- 4H-SiC, Li substitutional on Si (Li_{Si}), 4H polytype, quasi-cubic (k) Si site, neutral, 3 unpaired electrons: r²SCAN + T-matrix (remark: not checked against measurements; leaves out scattering by the defect's spin or reorientation; the change in the bonds probably reaches beyond the atoms calculated) lowest phonon scattering resonance frequency (sharp or broad) from phase-shift analysis 6.9 THz
- ZnInGaO4 (space group R3m, rhombohedral), Y substitutional on Ga (Y_{Ga}), ordered model, neutral: PBEsol (partly with r²SCAN force constants) + T-matrix (remark: not checked against measurements; the real, disordered material conducts heat much less well) lowest phonon scattering resonance frequency (sharp or broad) from phase-shift analysis 2.4 THz
- wurtzite AlN (space group P63mc), Bi on Al's site, neutral: HSE06 (partly with r²SCAN force constants) + T-matrix (remark: not checked against measurements) lowest phonon scattering resonance frequency (sharp or broad) from phase-shift analysis 2.3 THz
- β-Si3N4 (space group P63/m), Cd on Si's site, charge -2: HSE06 (partly with r²SCAN force constants) + T-matrix (remark: not checked against measurements; the defect's scattering is probably a little low; a charged defect's resonance can depend on the cell's size; this method makes the pure crystal's conductivity far too high) lowest phonon scattering resonance frequency (sharp or broad) from phase-shift analysis 2.6 THz